DFT results

Cu at the Σ9 (221)[1-10] symmetric tilt grain boundary in fcc Ir, substituting on the most open Ir site, one solute atom per 0.89 nm²; r²SCAN (remark: this method missed its lab check); ΔE_seg (bulk Ir substitutional reference, negative = exothermic segregation) -0.21 eV